DFT results

When a neutral native Al interstitial in MgInAlO₄ (R3m, no. 160) (28-atom cell, from the pure elements) is calculated with MACE-MPA-0 (machine-learned potential), the defect formation energy is 3.6 eV.
We ran r2SCAN on a neutral missing Li atom (13-fold site) in Li₁₅Si₄ (I4̄3d, no. 220) (38-atom cell, Li-rich) (remark: doubtful: it includes the strain energy of another functional's geometry) and found that its defect formation energy is 1.3 eV.
We ran PBEsol on Fe₂Co₂Ni (Imm2, no. 44) (remark: doubtful: it includes the strain energy of another functional's geometry) and found that its formation energy is 0.0 eV atom⁻¹.
We ran BLYP on the (100) surface of BaCdPF (P4/nmm) (4.3 Å film) (remark: doubtful: it includes the strain energy of another functional's geometry) and found that its E_surf is 0.5 J m-2.